DFT results

compound & symmetry & system & functional & remark & result \\
\hline
Be₂GeTiP₄ & I-4, No. 82 & - & r²SCAN & - & electron effective mass 0.46 m_e \\
TiNi₅P & P4/mmm, No. 123 & - & PET-OMat-S (machine-learned potential) & - & shear modulus (Hill average) 78.64 GPa; Young's modulus (Hill average) 206.8 GPa; elastic constant C11 266.4 GPa; elastic constant C12 148.6 GPa; elastic constant C13 144.0 GPa; elastic constant C33 269.3 GPa \\
ErMnIr₄ & F-43m, No. 216 & cell parameters taken from ErMnCo₄ & GGA-PBEsol & - & mean distance to the nearest neighbour 2.537 Å; mean distance from the Ir site to its 6 nearest neighbours 2.401 Å \\
Ti₆N & P-31m, No. 162 & ε_biax = +1% in the (0001) plane & r²SCAN & - & density of states within about 0.2 eV of the Fermi level 0.744 states/eV per atom; energy relative to the unstrained cell 2.826 meV/atom; mean in-plane stress, positive in tension 2.803 GPa \\
CrCuTe₄ & P2/m, No. 10 & - & PET-OMat-S (machine-learned potential) & without LO-TO splitting & highest zone-center phonon 224 cm-1 \\
MgZr₂Rh & P4mm, No. 99 & - & PET-MAD-S 1.6 (machine-learned potential) & - & lowest optical phonon at the zone centre (negative if imaginary) 124.2 cm⁻¹ \\
CsCaBrCl₂ & P4/mbm, No. 127 & - & G0W0+BSE & - & binding energy of the lowest direct exciton 0.935 eV; energy of the lowest bright exciton 7.132 eV; refractive index at 589 nm with excitons 1.732 \\
Ir₃PtGa₄ & P4/mmm, No. 123 & - & HSE & - & density of states within about 0.2 eV of the Fermi level 0.156 states/eV per atom \\